DFT results

Formula, System, Method, Remark, Result
a-In-Ga-O (cation ratio In:Ga = 3:1), "O atom (bonded to 3 In and 1 Ga at 1.91 to 2.20 Å), defect-free, quenched sample 3", r2SCAN with semicore states, "such values missed their lab check; a learned potential made the glass; the sign means little, as η is near 1", ¹⁷O QCC (C_Q) 2.41 MHz
a-InGaZnO₄ at a low density of 5.53 g/cm³, "O atom (bonded to 2 In and 1 Ga; 2.79 Å from the defect) at interstitial H (charge -1; as H on metal; nearest metals In at 1.7 Å, Ga at 2.9 Å, In at 2.9 Å, Ga at 3.4 Å and Ga at 3.5 Å)", LAK on r2SCAN geometries, such values missed their lab check; a learned potential made the glass; usually not the lowest form at this charge; includes a lasting rearrangement of the glass, ¹⁷O QCC (C_Q) 3.83 MHz
amorphous In-Zn oxide (In:Zn = 1:1), "O atom (of a hydroxyl; neighbours In at 2.19 Å (which has 5 O), In at 2.48 Å (6 O), In at 2.56 Å (6 O); H at 0.969 Å; 0.97 Å from the defect) at interstitial H (charge +1; as a hydroxyl; nearest metals Zn at 2.3 Å, Zn at 2.5 Å, In at 2.6 Å, Zn at 2.9 Å and In at 2.9 Å)", LAK on r2SCAN geometries, such values missed their lab check; a learned potential made the glass, ¹⁷O QCC (C_Q) -6.57 MHz; asymmetry parameter of the nuclear quadrupole interaction 0.49
a-In-Zn-O (cation ratio In:Zn = 1:3), "O atom (bonded to 1 In and 3 Zn at 1.96 to 2.12 Å), defect-free, quenched sample 4", DFT-r2SCAN, such values missed their lab check; a learned potential made the glass, ¹⁷O QCC (C_Q) -2.92 MHz; asymmetry parameter of the nuclear quadrupole interaction 0.39
a-Ga-Zn-O (cation ratio Ga:Zn = 1:1), "O atom (bonded to 1 Ga and 2 Zn; 2.52 Å from the defect) at an O vacancy holding one H (charge +1; as H on metal; the missing O was bonded to 2 Ga and 1 Zn; nearest metals Zn at 1.9 Å, Ga at 2.1 Å, Ga at 2.2 Å, Ga at 3.2 Å and Zn at 3.2 Å)", LAK on r2SCAN geometries, such values missed their lab check; a learned potential made the glass, ¹⁷O QCC (C_Q) 4.45 MHz
amorphous In-Ga-Zn oxide (In:Ga:Zn = 2:2:1), "O atom (bonded to 3 In and 1 Zn; 3.91 Å from the defect) at interstitial H (charge +1; as a hydroxyl; nearest metals Ga at 2.5 Å, Ga at 2.5 Å, In at 2.6 Å, Ga at 2.7 Å and In at 3.1 Å)", DFT-r2SCAN, such values missed their lab check; a learned potential made the glass, ¹⁷O QCC (C_Q) -2.73 MHz; asymmetry parameter of the nuclear quadrupole interaction 0.49
amorphous Ga2O3, "O atom (bonded to 3 Ga at 1.86 to 1.89 Å) (the 2nd highest in coupling of 3 such), defect-free, quenched sample 1", LAK on r2SCAN geometries, such values missed their lab check; a learned potential made the glass, ¹⁷O QCC (C_Q) 5.53 MHz
"In-Ga-Zn oxide (amorphous, 3:2:1 metal atomic ratio)", "O atom (bonded to 3 In and 1 Ga; 2.60 Å from the defect) at an O vacancy (charge 0; the missing O was bonded to 2 In and 2 Ga; nearest metals In at 2.1 Å, In at 2.1 Å, Ga at 2.1 Å, Ga at 2.4 Å and In at 3.5 Å)", HSE06 on r2SCAN geometries, such values missed their lab check; a learned potential made the glass, ¹⁷O QCC (C_Q) -3.68 MHz
amorphous In-Ga-Zn oxide (In:Ga:Zn = 1:2:1), "O atom (bonded to 1 In and 2 Ga; to 2 In and 2 Ga without the defect; 2.34 Å from the defect) at interstitial H (charge -1; as a hydroxyl; nearest metals Ga at 2.3 Å, Zn at 2.3 Å, In at 2.6 Å, Ga at 2.8 Å and Ga at 3.0 Å)", DFT-r2SCAN, "such values missed their lab check; a learned potential made the glass; it may ionize in a larger cell; metals trap two of the electrons, and in HSE06 such forms are almost never as stable as charge +1", ¹⁷O QCC (C_Q) 4.93 MHz; asymmetry parameter of the nuclear quadrupole interaction 0.18
amorphous In-Ga-Zn oxide (In:Ga:Zn = 1:4:1), "O atom (bonded to 1 In and 3 Ga; 3.09 Å from the defect) at an O vacancy holding two H (charge +2; as one H on metal and a hydroxyl; the missing O was bonded to 1 In and 2 Ga; nearest metals Ga at 1.6 Å, Ga at 2.0 Å, In at 2.6 Å, Ga at 3.2 Å and Ga at 3.3 Å)", DFT-r2SCAN, such values missed their lab check; a learned potential made the glass, ¹⁷O QCC (C_Q) -2.44 MHz; asymmetry parameter of the nuclear quadrupole interaction 0.88
"In-Ga-Zn oxide (amorphous, 1:3:2 metal atomic ratio)", "O atom (bonded to 1 In, 1 Ga and 1 Zn; 3.66 Å from the defect) at interstitial H (charge -1; as H on metal; nearest metals Zn at 1.8 Å, In at 1.9 Å, Ga at 2.7 Å, In at 3.2 Å and Ga at 3.2 Å)", LAK on r2SCAN geometries, such values missed their lab check; a learned potential made the glass; usually not the lowest form at this charge, ¹⁷O QCC (C_Q) 4.93 MHz
"In-Ga-Zn oxide (amorphous, 5:1:3 metal atomic ratio)", "O atom (bonded to 1 In, 1 Ga and 1 Zn at 1.81 to 2.12 Å), defect-free, quenched sample 3", r2SCAN with semicore states, such values missed their lab check; a learned potential made the glass, ¹⁷O QCC (C_Q) 5.29 MHz